Calculated properties

We ran HSE06 on r2SCAN+rVV10 geometries on Ca-doped antipolar orthorhombic Pbca HfO2 with 3.12% Ca on the cation sites and 1.56% charge-compensating O vacancies on the O sites (clamped to the polar phase's (111) plane at -1% biaxial strain, in its own lowest orientation, one quasi-random Hf31CaO63 cell) (remark: not checked against measurements) and found that its E_HOMO − E_HOMO(polar Pca2_1 film), anion-aligned is -0.10 eV and its CBM relative to the polar Pca21 film's CBM, anion-aligned is 0.11 eV.